DFT results

formula	space group	system	method	result
IrNi$_{5}$Cu$_{2}$Al$_{8}$	Cmmm	+2% biaxial strain in the (001) plane, other dimensions held	r²SCAN	theoretical band gap 0.00 eV
Ir3Al	Pm-3m	-	DFT-LDA	density of states within about 0.2 eV of the Fermi level 1.038 states/eV per atom; mean Fermi velocity 3.359 10⁵ m/s
TaP	I4$_{1}$md	+2.25% shear strain between [100] and [001]	GGA-PBE	energy relative to the unstrained cell 2.653 meV/atom; shear stress 2.426 GPa
La$_{2}$Ag$_{4}$PbGa	R$\bar{3}$m	-	DFT-LDA	formation energy -0.31 eV/atom
Re$_{3}$Te$_{2}$Se$_{2}$Br	-	atomically thin sheet, +0.5% biaxial strain in its plane	revTPSS	electron affinity 5.05 eV
Nb$_{4}$AsP$_{3}$	C2	-	SevenNet-0 (machine-learned potential)	lowest optical phonon at the zone centre (negative if imaginary) 92.52 cm⁻¹
Au$_{7}$Cu	C2/m	+1% biaxial strain in the (100) plane	GGA-PBEsol	longest distance from Au to its first shell of neighbours 2.950 Å; strain normal to the (100) plane -1.232 %
Sn4S3Se	-	sheet, +2.25% biaxial strain in its plane	GGA-PBEsol	energy relative to the unstrained cell 6.852 meV/atom; mean in-plane stress, positive in tension 2.157 N/m
Rb$_{4}$HgP$_{2}$	R$\bar{3}$m	-	rev-vdW-DF2	volume 40.0 Å³/atom
RhCo$_{3}$Pt	R3m	-	MACE-MPA-0 (machine-learned potential)	volume 12.9 Å³/atom
InGa3Al2N6	R3	+3% biaxial strain in the (0001) plane	GGA-PBEsol	electron effective mass 0.17 m_e
Al6P5As	P3m1	-	GGA-PBEsol	formation energy -0.55 eV/atom